Calculated properties

We ran r2SCAN meta-GGA on MnNi2Sn2 in P-3m1 and found that its net magnetization is 0.0 μB per atom.
We ran r2SCAN+rVV10 on La3CdAlS7 in P63 and found that its E_f is -2.0 eV atom⁻¹.
We ran r2SCAN meta-GGA on hexagonal Ti3Au2C2 in P63mc and found that its mean atomic volume is 13 Å3/atom.
When the hexagonal WIr6(21-30) surface in P63/m is calculated with r2SCAN meta-GGA, the vacuum work function is 5.3 eV.
When monoclinic CsLa3SnTe3 in P21/m is calculated with r2SCAN+rVV10, the mean atomic volume is 39 Å3/atom.
When tetragonal Sr2MgN2 in I4/m is calculated with r2SCAN+rVV10, with faces that a learned potential relaxed and DFT didn't, the 5 nm particle formation energy from slabs optimized with a machine learning potential rather than DFT is -0.617 eV atom⁻¹.
When rhombohedral NaNb4C2N3 in R-3m is calculated with r2SCAN meta-GGA, the E_f is -0.9 eV atom⁻¹.
We ran r2SCAN meta-GGA on rhombohedral HfTaB2C in R-3m and found that its mean atomic volume is 10 Å3/atom.